First-principles data

Task: estimate the DFT (PBEsol) result for Fe [Im-3m] (in tension along [110], other stresses relaxed) (remark: past the first instability in PBEsol).
Answer: [001] lateral strain at a longitudinal tensile strain of 30% -8.4 %, [001] lateral strain at a longitudinal tensile strain of 32.5% -8.8 %, [001] lateral strain at a longitudinal tensile strain of 35% -9.1 %, [001] lateral strain at a longitudinal tensile strain of 37.5% -9.4 % and [001] lateral strain at a longitudinal tensile strain of 40% -9.7 %